Simulation summary

| Compound | Symmetry | System | Functional | Remark | Result |
|---|---|---|---|---|---|
| ScCuMnGe2 | I-4m2 | on the lattice of YCuMnGe2 | PBEsol+DMFT | - | largest lasting moment of a d shell in the paramagnet 2.898 μB; largest instantaneous moment of a d shell 3.184 μB |
| WTaTiC3 | P-6 | - | PET-OMat-S (machine-learned potential) | without LO-TO splitting | highest zone-center phonon frequency 649 cm-1 |
| Mo2GaC MAX phase | P63/mmc | +1% uniaxial strain along [1-100] | DFT-r2SCAN | - | lowest optical phonon at the zone centre (negative if imaginary) 81.14 cm⁻¹ |
| ilmenite NiTiO3 | R-3 | +4.5% uniaxial strain along [1-100] | DFT-PBEsol | not the ground state | computed band gap 0.76 eV |